Simulation summary

r2SCAN meta-GGA run on W [Im-3m], ordered alloy with Al substituting for 1 of 16 W atoms, charge-neutral W15Al cell with Pm-3m symmetry, uniaxial tensile loading along [100], all other stress components relaxed to zero finished: spacing of the W-W neighbours stretched most by the load at 12.5% strain in tension = 3.602 Å, spacing of the W-W neighbours stretched most by the load at 15% strain in tension = 3.676 Å, spacing of the W-W neighbours stretched most by the load at 17.5% strain in tension = 3.734 Å